{"compound": "interstitial O near SiO2 on the (0001)/(000-1) faces of 4H-SiC, model 3", "system": "0.7 Å into the amorphous SiO2 from interface 1, the Si face, (0001), of 4H-SiC against SiO2, bonded to 1 C + 1 Si at charge +2, bonded to 2 Si at charge -2", "method": "r²SCAN", "remark": "one site in one model; a metastable level in HSE06; the same calculation in HSE06 missed its lab check", "+2/+1 trap level above the valence band edge of 4H-SiC [eV]": 0.11}